How well do first-principles methods describe Cd3Al2Ge3O12 garnet?

Density
- calculated, DFT (r2SCAN): 6.02 g/cm³
- calculated, r2SCAN+rVV10: 6.08 g/cm³
- experiment: 5.97 g/cm³ (garnet, powder, buoyancy in n-octane)